1. GaN(0001) with 75% of the surface Ga atoms terminated by NH₂ and 25% by NH₃, after replacement of 8.6 NH₂/nm² with Cl, 1.05 nm² cell: HSE06//r2SCAN+rVV10 (remark: the polar slab has an unscreened field) vacuum-referenced VBM of the slab's upper half -7.05 eV, lowest unoccupied eigenvalue of the upper half of the slab, aligned to the vacuum level -3.49 eV
2. Cl/diamond(100), coverage 4.0 Cl nm⁻², adsorbed on the clean 2×1 reconstruction with symmetric dimers, 1.01 nm² cell: HSE06//r2SCAN+rVV10 (remark: r2SCAN+rVV10 missed its lab check on level shifts; r2SCAN+rVV10's magnetism here may be an artefact) vacuum-referenced VBM of the slab's upper half -6.43 eV, lowest unoccupied eigenvalue of the upper half of the slab, aligned to the vacuum level -3.79 eV
3. AlN(0001) with 75% of the surface Al atoms terminated by OH and 25% by H₂O, after adsorption of 8.0 HCl/nm², 1.00 nm² cell: r2SCAN+rVV10 (remark: a rebuilt layer, which a real surface needn't reach; the polar slab has an unscreened field; the starting surface has a lower form) vacuum-referenced VBM of the slab's upper half -7.33 eV, lowest unoccupied eigenvalue of the upper half of the slab, aligned to the vacuum level -2.98 eV
4. initially bare monoclinic WO3(001), after adsorbing 5.5 HBr per nm², 1.08 nm² cell: HSE06//r2SCAN+rVV10 vacuum-referenced VBM of the slab's upper half -7.54 eV, lowest unoccupied eigenvalue of the upper half of the slab, aligned to the vacuum level -5.94 eV
5. initially adsorbate-free monoclinic ZrO₂(-111) after uptake of 3.0 HF per nm², 1.33 nm² cell: r2SCAN+rVV10 (remark: a rebuilt layer, which a real surface needn't reach) vacuum-referenced VBM of the slab's upper half -6.98 eV, lowest unoccupied eigenvalue of the upper half of the slab, aligned to the vacuum level -2.53 eV
6. initially bare tetragonal SrTiO3(001), SrO-ended, after adsorbing 2.5 HCl per nm², 1.21 nm² cell: r2SCAN+rVV10 vacuum-referenced VBM of the slab's upper half -6.92 eV, lowest unoccupied eigenvalue of the upper half of the slab, aligned to the vacuum level -4.32 eV
7. HBr/SnO₂(110) (rutile, 7.0 molecules nm⁻² adsorbed on the clean surface), 1.29 nm² cell: HSE06//r2SCAN+rVV10 (remark: a rebuilt layer, which a real surface needn't reach; sensitive to the slab's thickness) vacuum-referenced VBM of the slab's upper half -8.06 eV, lowest unoccupied eigenvalue of the upper half of the slab, aligned to the vacuum level -6.56 eV
8. Si₀.₅Ge₀.₅(100)-p(2×2) buckled dimers + 9.8 Br/nm² (adsorbed on the bare surface), 1.23 nm² cell: HSE06//r2SCAN+rVV10 (remark: a rebuilt layer, which a real surface needn't reach; one random arrangement of the alloy; r2SCAN+rVV10 missed its lab check on level shifts) vacuum-referenced VBM of the slab's upper half -5.83 eV, lowest unoccupied eigenvalue of the upper half of the slab, aligned to the vacuum level -4.51 eV
9. initially bare hexagonal La2O3(0001), after adsorbing 7.5 HBr per nm², 1.20 nm² cell: r2SCAN+rVV10 (remark: a rebuilt layer, which a real surface needn't reach) vacuum-referenced VBM of the slab's upper half -7.03 eV, lowest unoccupied eigenvalue of the upper half of the slab, aligned to the vacuum level -2.58 eV
10. silicon (100) surface, initially bare with p(2×2) buckled dimers, with 6.8 × 10¹⁴ I atoms/cm² adsorbed, 1.18 nm² cell: r2SCAN+rVV10 (remark: this method missed its lab check on level shifts) vacuum-referenced VBM of the slab's upper half -5.51 eV, lowest unoccupied eigenvalue of the upper half of the slab, aligned to the vacuum level -4.34 eV
11. 4H-SiC(000-1), with one H on each top C atom, after adsorbing 3.1 HCl per nm², 0.98 nm² cell: HSE06//r2SCAN+rVV10 (remark: a rebuilt layer, which a real surface needn't reach; on the hexagonally stacked one of this polytype's two terraces; r2SCAN+rVV10 missed its lab check on level shifts) vacuum-referenced VBM of the slab's upper half -5.38 eV, lowest unoccupied eigenvalue of the upper half of the slab, aligned to the vacuum level -1.89 eV
12. Ge(111), with one Cl on each top Ge atom, after adsorbing 3.2 Cl per nm², 1.25 nm² cell: HSE06//r2SCAN+rVV10 (remark: a rebuilt layer, which a real surface needn't reach; r2SCAN+rVV10 missed its lab check on level shifts) vacuum-referenced VBM of the slab's upper half -6.65 eV, lowest unoccupied eigenvalue of the upper half of the slab, aligned to the vacuum level -6.29 eV